DFT results

Within HSE06 (relaxed in HSE06) + transition-state theory with r²SCAN prefactors, V_O in amorphous In-Ga-O (In:Ga = 2:1 at. ratio) (number of atoms: 180, sample index: 8) (remark: a learned potential made the glass; not checked against measurements; the highest saddle's energy is only estimated) is found to have a log10 of the defect diffusion coefficient in cm²/s for charge state +2 at 100 °C of -17.9, a log10 of the defect diffusion coefficient in cm²/s for charge state +2 at 200 °C of -14.4, a log10 of the defect diffusion coefficient in cm²/s for charge state +2 at 300 °C of -12.1 and a log10 of the defect diffusion coefficient in cm²/s for charge state +2 at 400 °C of -10.6.
V_O in amorphous In-Ga-O (In:Ga = 3:1 at. ratio) (number of atoms: 180, sample index: 5) was studied in DD-PBE0 + transition-state theory with r²SCAN prefactors (remark: a learned potential made the glass; not checked against measurements; corrected for the glass's own relaxation), where its log10 of the defect diffusion coefficient in cm²/s for charge state +2 at 100 °C equals -22.0, its log10 of the defect diffusion coefficient in cm²/s for charge state +2 at 200 °C equals -17.4, its log10 of the defect diffusion coefficient in cm²/s for charge state +2 at 300 °C equals -14.5 and its log10 of the defect diffusion coefficient in cm²/s for charge state +2 at 400 °C equals -12.5.
Within DD-PBE0 + transition-state theory with r²SCAN prefactors, H interstitial in low-density amorphous InGaZnO4 (5.53 g/cm³) (number of atoms: 168, sample index: 8) (remark: a learned potential made the glass; the activation energy is too high, to judge by measurements) is found to have a lg(D / cm² s⁻¹) at 100 °C, Fermi level at EC, with trapping at charge -1 of -23.4, a lg(D / cm² s⁻¹) at 200 °C, Fermi level at EC, with trapping at charge -1 of -18.6, a lg(D / cm² s⁻¹) at 300 °C, Fermi level at EC, with trapping at charge -1 of -15.4 and a lg(D / cm² s⁻¹) at 400 °C, Fermi level at EC, with trapping at charge -1 of -13.2.
V_O in amorphous In-Zn-O (In:Zn = 1:1 at. ratio) (number of atoms: 162, sample index: 1) was studied in HISS + transition-state theory with r²SCAN prefactors (remark: a learned potential made the glass; not checked against measurements; corrected for the glass's own relaxation), where its log10 of the defect diffusion coefficient in cm²/s for charge state +2 at 100 °C equals -18.4, its log10 of the defect diffusion coefficient in cm²/s for charge state +2 at 200 °C equals -14.7, its log10 of the defect diffusion coefficient in cm²/s for charge state +2 at 300 °C equals -12.3 and its log10 of the defect diffusion coefficient in cm²/s for charge state +2 at 400 °C equals -10.6.
amorphous indium gallium oxide (In:Ga = 1:2 in atomic ratio) with interstitial hydrogen (mean over samples) was studied in HSE06 (relaxed in HSE06) + transition-state theory with r²SCAN prefactors (remark: a learned potential made the glass; the activation energy is too high, to judge by measurements), where its log10 of the defect diffusion coefficient in cm²/s for charge state +1 at 100 °C equals -19.5, its log10 of the defect diffusion coefficient in cm²/s for charge state +1 at 200 °C equals -15.6, its log10 of the defect diffusion coefficient in cm²/s for charge state +1 at 300 °C equals -13.1 and its log10 of the defect diffusion coefficient in cm²/s for charge state +1 at 400 °C equals -11.4.
V_O in amorphous In-Ga-O (In:Ga = 1:5 at. ratio) (number of atoms: 180, sample index: 2) was studied in HISS + transition-state theory with r²SCAN prefactors (remark: a learned potential made the glass; not checked against measurements), where its log10 of the defect diffusion coefficient in cm²/s for charge state +2 at 100 °C equals -23.1, its log10 of the defect diffusion coefficient in cm²/s for charge state +2 at 200 °C equals -18.7, its log10 of the defect diffusion coefficient in cm²/s for charge state +2 at 300 °C equals -15.8 and its log10 of the defect diffusion coefficient in cm²/s for charge state +2 at 400 °C equals -13.8.
H interstitial in amorphous In-Ga-Zn-O (In:Ga:Zn = 1:3:6) (number of atoms: 154, sample index: 2) was studied in DD-PBE0 + transition-state theory with r²SCAN prefactors (remark: a learned potential made the glass; the activation energy is too high, to judge by measurements), where its lg(D / cm² s⁻¹) at 100 °C, Fermi level at EC, with trapping at charge -1 equals -19.1, its lg(D / cm² s⁻¹) at 200 °C, Fermi level at EC, with trapping at charge -1 equals -15.2, its lg(D / cm² s⁻¹) at 300 °C, Fermi level at EC, with trapping at charge -1 equals -12.7 and its lg(D / cm² s⁻¹) at 400 °C, Fermi level at EC, with trapping at charge -1 equals -11.0.
oxygen vacancy in amorphous indium–gallium–zinc oxide (In:Ga:Zn atomic ratio 1:1:4) (number of atoms: 156, sample index: 2) was studied in HISS + transition-state theory with r²SCAN prefactors (remark: a learned potential made the glass; not checked against measurements; corrected for the glass's own relaxation), where its lg(D / cm² s⁻¹) at 400 °C, Fermi level at EC, with trapping at charge 0 equals -13.3.
Within HSE06 (relaxed in HSE06) + transition-state theory with r²SCAN prefactors, interstitial H in amorphous Ga-Zn oxide (Ga:Zn = 1:2) (156-atom sample no. 6) (remark: a learned potential made the glass; the activation energy is too high, to judge by measurements; a lower path may be missing) is found to have a log10 of the defect diffusion coefficient in cm²/s for charge state +1 at 100 °C of -17.2, a log10 of the defect diffusion coefficient in cm²/s for charge state +1 at 200 °C of -13.6, a log10 of the defect diffusion coefficient in cm²/s for charge state +1 at 300 °C of -11.3 and a log10 of the defect diffusion coefficient in cm²/s for charge state +1 at 400 °C of -9.7.
Within HISS + transition-state theory with r²SCAN prefactors, V_O in amorphous Ga-Zn-O (Ga:Zn = 1:1 at. ratio) (number of atoms: 162, sample index: 4) (remark: a learned potential made the glass; not checked against measurements; corrected for the glass's own relaxation) is found to have a lg(D / cm² s⁻¹) at 100 °C, Fermi level at EC, with trapping at charge 0 of -40.7, a lg(D / cm² s⁻¹) at 200 °C, Fermi level at EC, with trapping at charge 0 of -31.9, a lg(D / cm² s⁻¹) at 300 °C, Fermi level at EC, with trapping at charge 0 of -26.1 and a lg(D / cm² s⁻¹) at 400 °C, Fermi level at EC, with trapping at charge 0 of -22.0.
oxygen vacancy in amorphous indium–gallium–zinc oxide (In:Ga:Zn atomic ratio 1:4:1) (number of atoms: 174, sample index: 7) was studied in r²SCAN + transition-state theory (remark: a learned potential made the glass; not checked against measurements), where its log10 of the defect diffusion coefficient in cm²/s for charge state +2 at 100 °C equals -23.5, its log10 of the defect diffusion coefficient in cm²/s for charge state +2 at 200 °C equals -19.1, its log10 of the defect diffusion coefficient in cm²/s for charge state +2 at 300 °C equals -16.2 and its log10 of the defect diffusion coefficient in cm²/s for charge state +2 at 400 °C equals -14.2.
V_O in amorphous In-Zn-O (In:Zn = 5:1 at. ratio) (mean over samples) was studied in r²SCAN + transition-state theory (remark: a learned potential made the glass; not checked against measurements), where its lg(D / cm² s⁻¹) at 100 °C, Fermi level at EC, with trapping at charge 0 equals -16.9, its lg(D / cm² s⁻¹) at 200 °C, Fermi level at EC, with trapping at charge 0 equals -13.6, its lg(D / cm² s⁻¹) at 300 °C, Fermi level at EC, with trapping at charge 0 equals -11.5 and its lg(D / cm² s⁻¹) at 400 °C, Fermi level at EC, with trapping at charge 0 equals -10.0.